Simulation summary

1. In3NiRh2 (P-3m1), (10-10) face, 7.8 Å slab: HSE (remark: doubtful: it includes the strain energy of another functional's geometry) surface energy 1.29 J/m2
2. ZrFe4P2 (P42/mnm), neutral Fe-on-Zr antisite, 28-atom cell, from the pure elements: r²SCAN formation energy E_f 3.84 eV